{"formula": "pristine Mo(110) compared to a-Ta2O5 with a surface OH density of 4.7 per nm²", "case": "initial uptake of MoCl5 after the inhibitor pyridine (100 Pa; a full layer wherever it stays), p_precursor = 10 Pa", "xc": "transition-state theory on rev-vdW-DF2//r2SCAN+rVV10 (no better than guessing on published processes)", "remark": "this method missed its lab check on sticking probabilities; first steps on ideal surfaces, not a film's selectivity; one patch of a glass that a learned potential made; the limits are for a further step that takes 1 s or no time; the slab has a lower form; this approach missed its lab check on selectivity; uptake on Mo(110) may be too high; uptake on Ta2O5 may be too high", "lower limit of log10 of the uptake rate on Mo(110) over that on Ta2O5 (400 °C)": -6.6, "lower limit of log10 of the uptake rate on Mo(110) over that on Ta2O5 (550 °C)": -8.6, "upper limit of log10 of the uptake rate on Mo(110) over that on Ta2O5 (400 °C)": 0.0, "upper limit of log10 of the uptake rate on Mo(110) over that on Ta2O5 (550 °C)": 0.0}